Simulation summary

Mn2MoO6 (Pbcn) by r²SCAN => average volume per atom 10.4 Å³/atom